DFT results

In experiments on Mg0.5Zn0.5O (alloy), the band gap is 4.5 eV (film).
Task: estimate the HSE result for ordered Mg0.5Zn0.5O in P3m1, trigonal (uniaxial strain ε = -1.5% along [11-20]).
Answer: theoretical VBM–CBM gap 3.5 eV

Q: What does GGA-PBEsol give for Cr4ScC4 in I4/m, tetragonal (P = 6 GPa)?
A: The theoretical VBM–CBM gap is 0.0 eV.

Task: estimate the HISS result for InRu4Ti in F-43m, cubic.
Answer: theoretical VBM–CBM gap 0.0 eV

Q: What does r2SCAN+rVV10 give for GaPd6Ba2As in R-3m, rhombohedral (uniaxial strain ε = -1% along [0001])?
A: The theoretical VBM–CBM gap is 0.0 eV.